When C₆La in P6₃/mmc, #194 is calculated with DFT-PBEsol, the average volume per atom is 11 Å3/atom.